{"compound": "MoOCl4/a-SiO2 with 4.1 surface OH groups per nm²", "system": "associative (non-dissociative) adsorption at 0.69 nm⁻²", "method": "r2SCAN+rVV10", "remark": "this method missed its lab check; one small patch, and a learned potential made the glass; the surface is metastable, as it has a lower form", "adsorption energy (negative if bound) [eV]": -0.96}
{"compound": "Mo/N-terminated β-Mo2N(001) with adsorbed MoO(OH)", "method": "rev-vdW-DF2", "net Bader charge on the adsorbate [e]": -0.70, "work function change on adsorption (one adsorbate per 1.08 nm²) [eV]": -0.16, "highest harmonic wavenumber of the adsorbate [cm-1]": 3665}
{"compound": "low-density a-InGaZnO4 containing one V_O, ρ = 4.75 g cm⁻³", "system": "mean of the values at the individual sites", "method": "HISS", "remark": "a learned potential made the glass; not checked against measurements; in r2SCAN it would probably ionise first at most sites; a larger cell would probably lower r2SCAN's barrier at most sites", "lowest single-hop barrier (charge 0, the vacancy moves) [eV]": 1.83}
{"compound": "gaseous CHF2CF2CH2F", "system": "name: 1,1,2,2,3-pentafluoropropane", "method": "r2SCAN-D4//ωB97X-D3(BJ)", "remark": "this method's mean absolute error is over its lab check's limit", "vertical ionization energy [eV]": 11.53}
{"compound": "neutral hydrolysis of the SiH(OH)-Si backbond in water on an edge of the H-capped Si10 cage model of Si(100)", "system": "extra explicit H2O: 3, medium: pure water, mechanism: direct with no adduct", "method": "LC-ωPBE-D3(BJ)/SMD//B3LYP-D4", "remark": "this method missed its lab check; the change with temperature is unreliable", "log10 of the Eyring rate per bond in s⁻¹ (80 °C, in pure water)": -2.2, "log10 of the Eyring rate per bond in s⁻¹ (160 °C, in pure water)": -1.1}
{"compound": "rhombohedral BaTiO3", "space_group": "R3m", "system": "As on Ba's site, with the pure elements as reservoirs", "method": "rev-vdW-DF2 with HSE06 band edges", "remark": "not checked against measurements", "formation energy with Fermi level in mid gap [eV]": 4.85, "most stable charge with Fermi level in mid gap [e]": 1}
{"compound": "a-In–Ga–Zn–O with cation ratio In:Ga:Zn = 3:1:1", "system": "In atom (with a share of the trapped electrons; neighbours O at 2.15, 2.16, 2.20, 2.22 and 2.35 Å; nearest metal Ga at 2.96 Å; 1.93 Å from the defect) at an O vacancy (charge 0; the missing O was bonded to 2 In and 1 Ga; nearest metals Ga at 1.6 Å, In at 1.9 Å, In at 2.6 Å, In at 3.5 Å and In at 3.7 Å)", "method": "r²SCAN", "remark": "a learned potential made the glass; it may ionize in a larger cell", "gain of s electrons in the atom's sphere (relative to the same atom without the defect)": 0.06}
{"compound": "initial complex formed between NbBr5 and CH3OH in the gas phase before protolytic cleavage to Nb(CH3O)Br4 and HBr", "system": "multiplicity = 1", "method": "ωB97X-D3(BJ)", "Nb-Br distance (bond that the reaction breaks) [Å]": 2.49, "Nb-Br Mayer bond order (bond that the reaction breaks)": 1.08, "H-O distance (bond that the reaction breaks) [Å]": 0.97, "H-O Mayer bond order (bond that the reaction breaks)": 0.92, "Nb-O distance (bond that the reaction forms) [Å]": 2.31, "Nb-O Mayer bond order (bond that the reaction forms)": 0.32}
{"compound": "CW2", "space_group": "P-31m", "system": "Cu(W) defect, rich limits from the elemental reference phases or the onset of spontaneous vacancy formation, neglecting secondary compound phases", "method": "PBEsol on r2SCAN geometries", "remark": "not checked against measurements", "solution energy (W-rich, Cu from bulk Cu) [eV]": 1.28, "solution energy (C-rich, Cu from bulk Cu) [eV]": 1.18}
{"compound": "bare cobalt(0001)", "system": "reaction HfCl4 → HfCl4* (between the inhibitors) at a full inhibitor layer of (dimethylamino)trimethylsilane (bound by SiMe3(NMe2) → SiC5H14N* + ½ H2; 2.0 per nm²), cell footprint 1.47 nm²", "method": "rev-vdW-DF2//r2SCAN+rVV10", "remark": "not checked against measurements; the inhibitors move aside, over an unknown barrier", "reaction energy (from the separated reactants to the adsorbed products) [eV]": -1.76}
{"compound": "a single Mo adatom on Mo(110) with In in a quarter of its top layer", "method": "r2SCAN+rVV10", "remark": "the added element's arrangement is assumed", "energy change on exchange with a surface atom [eV]": -1.188}
{"compound": "alpha-Al2O3", "space_group": "R-3c", "system": "Ga on Al's site, charge -2, Ga relaxed off the site", "method": "r2SCAN + T-matrix", "remark": "not checked against measurements; the defect's scattering is probably a little low; a weak resonance can come from the cell's size", "resonant phonon-scattering frequency [THz]": 3.3}
{"compound": "Mg3 cluster adsorbed on the bare (100) surface of distorted cubic TaN", "system": "lowest-energy geometry found, no chemical reaction with the support", "method": "GGA-PBEsol", "remark": "the same calculation in r2SCAN+rVV10 missed its lab check; a soft, vacancy-free slab, unlike the real crystal", "binding energy per atom against isolated adatoms (positive if bound) [eV]": 0.39, "energy to detach one atom as an isolated adatom [eV]": 0.62, "energy per atom relative to the bulk metal [eV]": 0.09, "binding energy per atom against free atoms (positive if bound) [eV]": 1.63}
{"compound": "As2Co", "space_group": "Pnnm", "system": "r²SCAN meta-GGA geometry, axes labelled b, a, c from longest to shortest", "method": "r²SCAN", "ballistic conductance per area (across the (001) plane) [×10¹⁵ S/m²]": 0.522, "ballistic conductance per area (across the (100) plane) [×10¹⁵ S/m²]": 0.211, "ballistic conductance per area (across the (010) plane) [×10¹⁵ S/m²]": 0.222, "ballistic conductance per area (across the (110) plane) [×10¹⁵ S/m²]": 0.213, "ballistic conductance per area (across the (101) plane) [×10¹⁵ S/m²]": 0.453, "ballistic conductance per area (across the (011) plane) [×10¹⁵ S/m²]": 0.461}
{"compound": "β-PbF2(111) surface", "system": "reaction Pb* + 2 F* → Pb vacancy + PbF2(g) at a top Pb atom (originally bonded to 7 F), simulation cell with a 1.35 nm² cross-section parallel to the surface", "method": "r2SCAN+rVV10", "remark": "not checked against measurements; the vacancy's form may be peculiar to r2SCAN+rVV10", "desorption energy of the etch product [eV]": 2.88}
{"compound": "Cd2Rb5Tl11", "space_group": "Amm2", "system": "r²SCAN geometry, a < c < b setting", "method": "r2SCAN + spin-orbit coupling", "ballistic conductance per area (across the (001) plane) [×10¹⁵ S/m²]": 0.0260, "ballistic conductance per area (across the (100) plane) [×10¹⁵ S/m²]": 0.113, "ballistic conductance per area (across the (010) plane) [×10¹⁵ S/m²]": 0.0263, "ballistic conductance per area (across the (110) plane) [×10¹⁵ S/m²]": 0.108, "ballistic conductance per area (across the (101) plane) [×10¹⁵ S/m²]": 0.105, "ballistic conductance per area (across the (011) plane) [×10¹⁵ S/m²]": 0.0264}
{"compound": "Magnéli phase O11Ti6", "method": "rev-vdW-DF2", "remark": "has imaginary modes; its phonons are doubtful; open d shells are described poorly without a U", "highest phonon frequency, without LO-TO splitting [cm-1]": 640, "zero-point energy [eV/atom]": 0.065, "vibrational entropy at 298 K per mole of formula units [J/(mol K)]": 306.8}
{"compound": "the reaction CH2CC* → CHCC* + H* on Ir(211)", "method": "RPBE//rev-vdW-DF2", "activation barrier from the adsorbed reactant [eV]": 1.21}
{"compound": "gas-phase reaction Sn(OEt)2 → Sn(OEt) + OEt", "method": "CCSD(T)//PBE0-D3(BJ)", "remark": "not checked against measurements", "bond dissociation enthalpy at 298 K [kJ/mol]": 349.3}
{"compound": "AlAs", "system": "Sn(Al) defect, q = +1, n_def = 1 × 10²⁰ cm⁻³, no scattering by free carriers", "method": "r2SCAN + T-matrix and Boltzmann transport", "remark": "this method missed its lab check on dopants that give free carriers; the defect's scattering is probably a little low", "reduction of the lattice thermal conductivity at 300 K [%]": 61, "added thermal resistivity at 300 K [m K/kW]": 16}
{"compound": "the second transition state in the aqueous cleavage of the Si-O bond of Si(OH)3-OSiH3 (a cluster model of SiO2) by HF", "system": "3 further explicit waters, etchant at 1 mol/L, associative path; at this point: H transfer", "method": "B3LYP-D4/C-PCM", "Si-O distance (bond to the leaving group) [Å]": 1.822, "magnitude of the imaginary frequency [cm-1]": 513}
{"compound": "short-circuited metal-ferroelectric-metal capacitor with (001)-oriented Pca21 Hf0.5Zr0.5O2 and IrAl(110) electrodes", "system": "8 cation planes thick, ordered alloy, CsCl-type IrAl strained to fit the film, abrupt single-domain model, polarization counted from cubic fluorite, at the interface that the polarization points away from", "method": "r2SCAN+rVV10", "remark": "not checked against measurements", "areal density of contacts from the film's Zr to the electrode's Ir [per nm²]": 6.3, "shortest length of contacts from the film's Zr to the electrode's Ir [Å]": 2.99, "mean length of contacts from the film's Zr to the electrode's Ir [Å]": 3.29, "areal density of contacts from the film's Hf to the electrode's Ir [per nm²]": 6.3, "shortest length of contacts from the film's Hf to the electrode's Ir [Å]": 3.00, "mean length of contacts from the film's Hf to the electrode's Ir [Å]": 3.33}
{"compound": "AlMgSi", "space_group": "Pnma", "method": "HSE06", "remark": "not checked against measurements", "ballistic conductance per area (across the (001) plane) [×10¹⁵ S/m²]": 0.570, "ballistic conductance per area (across the (100) plane) [×10¹⁵ S/m²]": 0.277, "ballistic conductance per area (across the (010) plane) [×10¹⁵ S/m²]": 0.651, "ballistic conductance per area (across the (110) plane) [×10¹⁵ S/m²]": 0.576, "ballistic conductance per area (across the (101) plane) [×10¹⁵ S/m²]": 0.413, "ballistic conductance per area (across the (011) plane) [×10¹⁵ S/m²]": 0.618}
{"compound": "isolated neutral Sr–I atom pair", "system": "putative electronic ground state", "method": "scalar-relativistic r2SCAN", "energy of the next electron configuration found above the lowest (1.1 Å apart) [eV]": 0.01, "energy of the next electron configuration found above the lowest (1.2 Å apart) [eV]": 0.86, "energy of the next electron configuration found above the lowest (1.3 Å apart) [eV]": 0.94, "energy of the next electron configuration found above the lowest (1.4 Å apart) [eV]": 0.15, "energy of the next electron configuration found above the lowest (1.5 Å apart) [eV]": 0.32, "energy of the next electron configuration found above the lowest (1.6 Å apart) [eV]": 0.36}
{"compound": "a single Si adatom on Ni(111)", "method": "transition-state theory on RPBE", "remark": "the same calculation in r2SCAN+rVV10 missed its lab check on barriers; only a scale, as the barrier is under 3 kT", "rate per path of hopping in the easiest direction (250 °C) [s⁻¹]": 3.3e+11, "rate per path of hopping in the easiest direction (400 °C) [s⁻¹]": 5.7e+11}
{"compound": "an adatom of Bi on free-standing monolayer InSe", "method": "dielectric-dependent range-separated hybrid r2SCAN", "remark": "the defect holds the carrier little better than the perfect sheet does; such values missed their lab check", "transition level above valence band (+2/+1) [eV]": 0.14, "transition level below conduction band (+2/+1) [eV]": 3.04, "transition level relative to the vacuum level (+2/+1) [eV]": -6.80}
{"compound": "TiB2", "space_group": "P6/mmm", "system": "O migration by the interstitial mechanism, in the fastest direction, within the (001) plane", "method": "PBEsol + harmonic transition-state theory on rescaled r2SCAN geometries and vibrations", "remark": "not checked against measurements; most of the impurity would be trapped at vacancies, so a measured diffusivity would be lower", "log10 of the diffusivity in m²/s (100 °C)": -16.9, "log10 of the diffusivity in m²/s (400 °C)": -12.4, "log10 of the diffusivity in m²/s (800 °C)": -10.3, "activation energy of diffusion (Arrhenius slope at 400 °C) [eV]": 0.75, "log10 of the diffusion prefactor D0 in m²/s (400 °C)": -6.7}
{"compound": "NH on a clean germanium (100) surface, p(2×2) reconstruction with asymmetric (buckled) dimers", "system": "associative (non-dissociative) adsorption at 0.78 nm⁻²", "method": "ωB97M-V//r2SCAN+rVV10", "remark": "the same calculation in r2SCAN+rVV10 missed its lab check; at best metastable, as a reacted form is lower in r2SCAN+rVV10", "adsorption energy (negative if bound) [eV]": -3.83}
{"compound": "monoclinic HfO2", "space_group": "P21/c", "system": "Cr(Hf) defect, μ_tot(q = +1) = 1 μB, μ_tot(q = 0) = 2 μB", "method": "HISS", "remark": "such values missed their lab check", "relaxation energy (charge +1, from the geometry of charge 0) [eV]": 1.09, "Huang Rhys factor (charge +1, from the geometry of charge 0)": 30, "effective phonon energy (charge +1, along the +1/0 configuration coordinate) [meV]": 30, "relaxation energy (charge 0, from the geometry of charge +1) [eV]": 1.44, "Huang Rhys factor (charge 0, from the geometry of charge +1)": 43, "effective phonon energy (charge 0, along the +1/0 configuration coordinate) [meV]": 29}
{"compound": "the gas-phase dissociation RuF3Cl⁺ → RuF2Cl + F⁺", "method": "ωB97M-V//ωB97X-D3(BJ)", "remark": "not checked against measurements; a ground state's spin is unsure", "dissociation energy at 0 K [eV]": 9.58}
{"compound": "wurtzite-type Al0.75Sc0.25N containing Zr at 6.25% of cation sites and charge-balancing cation vacancies at 2.08% of cation sites", "system": "(0001) growth plane, +2% biaxial strain, one quasi-random Al32Sc12Zr3N48 simulation cell, free of domain walls", "method": "GGA-PBEsol", "remark": "not checked against measurements; functionals disagree widely", "piezoelectric constant e33 [C/m²]": 4.05}
{"compound": "GaAl7N8", "space_group": "Cm", "system": "Si on N's site, an ordered alloy, on the 2a site with 3 Al + 1 Ga neighbours at a mean 1.91 Å", "method": "r²SCAN", "remark": "this charge state isn't settled", "distance from the Si atom to its nearest neighbour, Ga (charge 0) [Å]": 2.20, "displacement of the Si atom from the lattice site (charge 0) [Å]": 0.08, "distance from the Si atom to its nearest neighbour, Ga (charge -1) [Å]": 2.18, "displacement of the Si atom from the lattice site (charge -1) [Å]": 0.03}